DFT (r2SCAN) gives the (100) surface of AgCuIn2Te4 in I-42m (9.5 Å film) a surface energy of 0.69 J/m².
DFT (r2SCAN) gives the (10-10) surface of ScMnGe in P-62m (5.6 Å film) (remark: doubtful) a surface energy of 1.71 J/m².
DFT (r2SCAN) predicts that the (11-20) surface of Mn2Rh3Ge in P-3m1 (8.5 Å film) has a surface energy of 1.90 J/m².
rev-vdW-DF2 gives a Si3CGe2(11-20) slab in #156 (slab thickness = 7.3 Å) (remark: doubtful: it includes the strain energy of another functional's geometry) a surface energy of 0.72 J/m².
r2SCAN+SOC gives a SnInSb(11-20) slab in #156 (slab thickness = 8.6 Å) (remark: doubtful: it includes the strain energy of another functional's geometry) a surface energy of 0.39 J/m².
DFT (r2SCAN) predicts that a CrCuS2(11-20) slab in #160 (slab thickness = 3.5 Å) (remark: doubtful: it includes the strain energy of another functional's geometry) has a surface energy of 0.60 J/m².
DFT (r2SCAN) gives the (11-20) surface of NiCu3Al6 in P3m1 (6.1 Å film) a surface energy of 1.32 J/m².
DFT-PBEsol gives a Pt5Ti3(1 1 0) slab in #123 (slab thickness = 7.0 Å) a surface energy of 1.66 J/m².
Stillinger-Weber (force field) gives the (100) surface of Cd2STe in Pmn21 (10.9 Å film) a surface energy of 0.69 J/m².
PBEsol+D3 predicts that an Al2GeTe(1 1 0) slab in #122 (slab thickness = 19.0 Å) (remark: doubtful: it includes the strain energy of another functional's geometry) has a surface energy of 0.79 J/m².
hybrid DFT (HSE06) gives a Pd2Ta(0 1 0) slab in #71 (slab thickness = 9.6 Å) (remark: doubtful: it includes the strain energy of another functional's geometry) a surface energy of 2.59 J/m².
PET-OMAD-S (machine-learned potential) predicts that a Ga2PdPtCa(1 0 0) slab in #129 (slab thickness = 6.1 Å) has a surface energy of 1.05 J/m².
DFT-PBEsol gives a Ti4CO5(1 0 0) slab in #12 (slab thickness = 6.1 Å) a surface energy of 0.76 J/m².
hybrid DFT (HSE06) predicts that a RuV8(1 1 0) slab in #139 (slab thickness = 18.8 Å) (remark: doubtful: it includes the strain energy of another functional's geometry) has a surface energy of 2.97 J/m².
DFT-PBEsol predicts that a NiCoAs(0 1 0) slab in #62 (slab thickness = 5.2 Å) has a surface energy of 1.82 J/m².
hybrid DFT (HSE06) gives a RhNb5Ta4(1 1 0) slab in #123 (slab thickness = 9.2 Å) (remark: doubtful: it includes the strain energy of another functional's geometry) a surface energy of 2.42 J/m².
DFT-PBEsol gives the (010) surface of Pd5CuGa6 in Cmmm (6.5 Å film) a surface energy of 0.99 J/m².
HSE03 gives an Al7Co2Fe2(1 0 0) slab in #12 (slab thickness = 8.9 Å) (remark: doubtful: it includes the strain energy of another functional's geometry) a surface energy of 1.88 J/m².
DFT (r2SCAN) predicts that an InBP2(11-20) slab in #160 (slab thickness = 5.4 Å) has a surface energy of 0.32 J/m².
HSE03 gives an In2PdCa(0 0 1) slab in #63 (slab thickness = 11.6 Å) (remark: doubtful: it includes the strain energy of another functional's geometry) a surface energy of 1.08 J/m².
HSEsol gives a V3Ti(0 0 1) slab in #63 (slab thickness = 4.2 Å) (remark: doubtful: it includes the strain energy of another functional's geometry) a surface energy of 2.26 J/m².
DFT-PBEsol gives a Li2O(0 1 0) slab in #62 (slab thickness = 6.2 Å) a surface energy of 0.82 J/m².
MACE-MPA-0 (machine-learned potential) gives the (11-20) surface of La3P2S in P-3m1 (4.2 Å film) a surface energy of 0.96 J/m².
DFT-PBEsol predicts that a Pt3Co4(1 0 0) slab in #139 (slab thickness = 6.6 Å) has a surface energy of 2.43 J/m².
DFT (r2SCAN) gives a GeSi3C(11-20) slab in #166 (slab thickness = 7.2 Å) a surface energy of 1.16 J/m².
MACE-MPA-0 (machine-learned potential) predicts that an AlInSc4(11-20) slab in #187 (slab thickness = 4.9 Å) has a surface energy of 0.96 J/m².
DFT (LDA) gives a Cd3PbSe2Te2(0 1 0) slab in #38 (slab thickness = 10.1 Å) (remark: doubtful: it includes the strain energy of another functional's geometry) a surface energy of 0.22 J/m².
DFT (r2SCAN) gives an Ag2SiTe3(0 1 0) slab in #9 (slab thickness = 19.9 Å) a surface energy of 0.28 J/m².
DFT-PBEsol gives a ZnAgMg2Ba(1 0 0) slab in #107 (slab thickness = 4.6 Å) a surface energy of 0.71 J/m².
DFT (r2SCAN) gives a Hg2Cd3S3Se2(1 0 0) slab in #5 (slab thickness = 14.1 Å) a surface energy of 0.54 J/m².
SevenNet-0 (machine-learned potential) predicts that a NiLaO3(0 1 0) slab in #15 (slab thickness = 10.9 Å) (remark: doubtful) has a surface energy of 0.93 J/m².
DFT (r2SCAN) gives the (10-11) surface of ScInO in R-3m (5.9 Å film) a surface energy of 0.79 J/m².